Computed values

| Compound | Case | Functional | Remark | Core-level Ru 3d5/2 binding energy (from the Fermi level, calibrated to one measured line) [eV] | Core-level Ru 3d5/2 binding-energy shift (relative to the substrate's own line) [eV] | Initial-state part of the Ru 3d5/2 shift (relative to the substrate's own line) [eV] | Final-state (screening) part of the Ru 3d5/2 shift (relative to the substrate's own line) [eV] |
|---|---|---|---|---|---|---|---|
| bare Ru(0001) | surface Ru atom (bonded to 9 Ru, and to Zn of the adsorbate; level with the adsorbate-free surface's top heavy atom; one of 3 alike) beside the adsorbed product of the step ZnEt* → Zn* + Et* (earlier: ZnEt2 dissociates at its bond to Et), coverage 0.99 per nm² | r²SCAN ΔSCF on r²SCAN+rVV10 geometries | its lab check passed, but had no case like this; the product may have lower forms | 279.60 | -0.40 | -0.33 | -0.07 |